First-principles data

amorphous SiO2 with 4.1 OH per nm², F atom (bonded to Si of the surface; one of 2 alike) of reacted NF3 (split into FNO (with O from the slab, with no bond to the surface) and 2 × F (on Si)), coverage 0.69 per nm²; HSE06 ΔSCF on r2SCAN+rVV10 geometries (remark: its lab check passed, but had no case like this; one small patch, and a learned potential made the glass; the surface is metastable, as it has a lower form; other products may be lower); core-level F 1s binding energy (from the vacuum level of the adsorbate-free surface, calibrated to one measured line) 692.73 eV
GaAs (F-43m) with Te on 3.12% of the As sites (6.9×10²⁰ cm⁻³), periodic array of neutral dopants, at the undoped r2SCAN lattice, no spin-orbit coupling; TASK on r2SCAN geometries (remark: not checked against measurements; the sampled k-points may miss some valleys); Fermi level above the conduction band edge 0.638 eV
m-zirconium(IV) oxide, nitrogen on the oxygen site paired with a hydrogen interstitial defect (N_O–H_i), charge +2, at a 3-fold site of O, C1 symmetry, atom: the defect's N, with 1 H, 1 O and 2 Zr as neighbours; r²SCAN; on-site force constant (stiffest axis, with all other atoms held) 50.2 eV/Å²; on-site force constant (middle axis, with all other atoms held) 25.4 eV/Å²; on-site force constant (softest axis, with all other atoms held) 14.2 eV/Å²
Cu(111) (clean surface), reaction Ru(EtCp)2 → C14H17Ru* + H* (by C-H scission; Ru(EtCp)2 = bis(ethylcyclopentadienyl)ruthenium) at a full inhibitor layer of acetic acid (bound by AcOH → C2H3O2* + ½ H2; 6.7 per nm²), less one molecule per cell,, 1.48 nm² cell, gas at 10 Pa; transition-state theory on rev-vdW-DF2//r2SCAN+rVV10 (remark: not checked against measurements; an unconfirmed saddle; the inhibitors move aside, over an unknown barrier; with estimated vibrations); Arrhenius activation energy of the reaction from the adsorbed state (250 °C) 1.68 eV; log10 of the rate constant of the reaction from the adsorbed state in s⁻¹ (250 °C) -2.3; log10 of the reverse rate constant in s⁻¹ (250 °C) 9.8; log10 of the reaction probability per collision (250 °C) -16.0